the reactant complex of the gas-phase oxidative addition Ru(cymene) + HCl → RuH(cymene)Cl, triplet; cymene: p-cymene by ωB97X-D3(BJ) -> total Hirshfeld charge of the reactant 1 fragment -0.14 e, net spin population on the first reactant fragment 1.92
reactant complex of the gas-phase oxidative addition MoCp(CO)(NO) + H2O → MoHCp(OH)(CO)(NO), singlet state by ωB97X-D3(BJ) -> total Hirshfeld charge of the reactant 1 fragment -0.21 e
pre-reactive complex for the oxidative addition reaction Ru(C6H6) + HI → RuH(C6H6)I in the gas phase, triplet state by ωB97X-D3(BJ) -> total Hirshfeld charge of the reactant 1 fragment -0.11 e, net spin population on the first reactant fragment 1.88
reactant complex of the gas-phase reaction MoO2Br2 + cyclo[NHSiH2NHSiH2] → MoO2(cyclo[NSiH2NHSiH2])Br + HBr, singlet; second reactant: a molecular model of a silazane ring of two Si; surface modeled: silicon nitride by ωB97X-D3(BJ) -> total Hirshfeld charge of the reactant 1 fragment -0.20 e
product complex of the vapor-phase ligand redistribution RhCl3 + Al(CH3)3 → Rh(CH3)Cl2 + Al(CH3)2Cl, singlet state by ωB97X-D3(BJ) -> total Hirshfeld charge of the reactant 1 fragment -0.22 e
pre-reactive complex for the oxidative addition reaction Ni(CO)3 + CH3CH2I → Ni(C2H5)I(CO)3 in the gas phase, singlet state by ωB97X-V -> total Hirshfeld charge of the reactant 1 fragment -0.20 e
reactant complex of the gas-phase ligand exchange Mo(N(CH3)2)4 + Al(CH3)2Cl → Mo(N(CH3)2)3Cl + Al(N(CH3)2)(CH3)2, singlet state by ωB97X-V -> total Hirshfeld charge of the reactant 1 fragment 0.20 e
reactant complex of the gas-phase oxidative addition Rh(acac) + HI → RhH(acac)I, triplet; acac: acetylacetonate by ωB97X-D3(BJ) -> total Hirshfeld charge of the reactant 1 fragment -0.16 e, net spin population on the first reactant fragment 1.96
the reactant complex of the gas-phase oxidative addition Ru(C6H6) + SiH2Cl2 → Ru(SiH2Cl)(C6H6)Cl, triplet by ωB97X-V -> total Hirshfeld charge of the reactant 1 fragment 0.01 e, net spin population on the first reactant fragment 2.00
an intermediate of the gas-phase oxidative addition Ru(cymene) + H2 → RuH2(cymene), triplet, with both the old and the new bonds; cymene: p-cymene by ωB97X-D3(BJ) -> total Hirshfeld charge of the reactant 1 fragment 0.03 e, net spin population on the first reactant fragment 1.89
the reactant complex of the gas-phase oxidative addition Ru(PhEt) + CH3CH2I → Ru(C2H5)(PhEt)I, triplet; PhEt: ethylbenzene by ωB97X-D3(BJ) -> total Hirshfeld charge of the reactant 1 fragment -0.12 e, net spin population on the first reactant fragment 1.84
pre-reactive complex for the oxidative addition reaction Ru(C6H6) + H2O → RuH(C6H6)(OH) in the gas phase, triplet state by ωB97X-D3(BJ) -> total Hirshfeld charge of the reactant 1 fragment -0.16 e, net spin population on the first reactant fragment 1.95
reactant complex of the gas-phase reaction Hf(N(CH3)2)4 + cyclo[NHSiH2NHSiH2] → Hf(NHSiH2NHSiH2N(CH3)2)(N(CH3)2)3, singlet; second reactant: a molecular model of a silazane ring of two Si; surface modeled: silicon nitride by ωB97X-D3(BJ) -> total Hirshfeld charge of the reactant 1 fragment 0.11 e
reactant complex (RC) for the addition reaction RuOF4 + H2O → Ru(OH)2F4 in the gas phase, singlet state by ωB97X-V -> total Hirshfeld charge of the reactant 1 fragment -0.15 e